- GeSi3 (R3m), Sb substituting for Ge, under +1.5% of biaxial strain in the (0001) plane ({111} on the underlying cubic axes), 1 in 7: PBEsol a 3.938 Å, c 19.04 Å, average of the 4 shortest interatomic distances from the doping site 2.579 Å, ΔV_atom/V_atom 0.565 %
- SnSi2Ge3 (P3m1): PBE a 4.103 Å, c 10.11 Å, crystallographic density Dx 4.426 g cm⁻³, mean nearest-neighbor separation 2.483 Å, minimum pair distance r_min (H atoms omitted) 2.440 Å